Simulation summary

Calculations on NbPd3Te3 [P21/m] with r2SCAN+rVV10 yield an average volume per atom of 23 A^3/atom. Calculations on LiTiO2 [C2/m] with PBEsol yield a total magnetic moment per atom of 0.0 μB/atom.